| compound | symmetry | case | theory | density of states N(E) averaged over approximately EF ± 0.4 eV [states/eV per atom] |
|---|---|---|---|---|
| Mg2ScZn | I4/mmm | Ta_Sc defect, substituted fraction x = 1/10 | HSE06 | 0.371 |